Simulation summary

formula & method & remark & result \\
\hline
SiGe (Ge content 34.375%)/SiGe (Ge content 12.5%) heterojunction on a (001) Si substrate & HSE06 + spin-orbit coupling & - & band offset CBM(Si$_{0.875}$Ge$_{0.125}$) − CBM(Si$_{0.65625}$Ge$_{0.34375}$) -0.0803 eV; band offset VBM(Si$_{0.65625}$Ge$_{0.34375}$) − VBM(Si$_{0.875}$Ge$_{0.125}$) 0.227 eV; theoretical band gap of Si$_{0.65625}$Ge$_{0.34375}$ 0.875 eV; theoretical band gap of Si$_{0.875}$Ge$_{0.125}$ 1.02 eV \\
NiAl(110) in contact with A-type sesquioxide-type La$_2$O$_3$(0001) & r²SCAN+rVV10 & - & interface spacing 2.07 Å \\
CaMg$_2$Bi$_2$(0001) [P$\bar{3}$m1]/ZnPtF$_6$(01$\bar{1}$2) [R$\bar{3}$] interface & r²SCAN+rVV10 & - & work of separation 1.68 J/m²; shortest distance across the interface 1.86 Å; interfacial dipole -2.89 eV \\
Ag(111) [Fm$\bar{3}$m]/SiO$_2$(101) [P4$_1$2$_1$2] interface & r²SCAN+rVV10 & - & shortest distance across the interface 2.25 Å; interfacial dipole -2.87 eV \\
V3Si on InP(110) & r2SCAN & - & interface energy per unit area 0.417 J/m² \\
F-43m AlP(110) on I-42d AgAlS2(101) & r²SCAN+rVV10 with HSE06 band edges & - & band offset VBM(AlP) − VBM(AgAlS$_2$) 0.451 eV; band offset CBM(AlP) − CBM(AgAlS$_2$) -0.475 eV \\
Fe$_3$Si(100) [Fm$\bar{3}$m]/AgCuS(010) [Cmcm] interface & r²SCAN+rVV10 & - & shortest distance across the interface 2.29 Å; interfacial dipole -0.845 eV \\
Sc$_2$C(0001) [P$\bar{3}$m1] contact to BAs(111)B [F$\bar{4}$3m] & r²SCAN+rVV10 with HSE06 band edges & this method failed a lab check: a barrier's change between two metals on one substrate & n-SBH 0.926 eV; p-SBH 0.828 eV \\
HfO$_2$(110) [Fm$\bar{3}$m]/AlInAs$_2$(100) [P$\bar{4}$m2] [zincblende (110)] heterojunction & r²SCAN+rVV10 with HSE06 band edges & - & band offset VBM(HfO$_2$) − VBM(AlInAs$_2$) -3.79 eV; band offset CBM(HfO$_2$) − CBM(AlInAs$_2$) 0.246 eV \\
Fm-3m Pt(111) on P21/c Bi2O3(010) & r²SCAN+rVV10 & - & shortest distance across the interface 2.04 Å; interfacial dipole 1.83 eV \\
RbPrSe$_2$(0001) [R$\bar{3}$m]/InP(111)B [F$\bar{4}$3m] interface & r²SCAN+rVV10 & - & work of separation 0.767 J/m²; shortest distance across the interface 2.82 Å; interfacial dipole -3.58 eV \\
I-42m Cu2HgGeS4(110) on Pnma Ca2Ge(011) & r²SCAN+rVV10 & - & work of separation 2.02 J/m²; shortest distance across the interface 2.34 Å; interfacial dipole 2.85 eV \\